DFT results

| formula | symmetry | system | theory | remark | isotropic hyperfine parameter a for ¹⁷O [MHz] | ¹⁷O dipolar hyperfine coupling T (A∥ = a_iso + 2T) [MHz] | e²qQ/h for ¹⁷O [MHz] | local spin population from Voronoi analysis [electrons] |
|---|---|---|---|---|---|---|---|---|
| monoclinic zirconium dioxide | P2₁/c | Y-for-Zr substitution, charge 0, spin 1/2, about C1 symmetry, nucleus: O with 3 Zr at 2.05 to 2.16 Å, 2.7 Å from the atom with the most spin | DD-PBE0 on HSE06 geometries | a lower, rearranged state exists | -2.58 | -5.09 | -0.48 | 0.028 |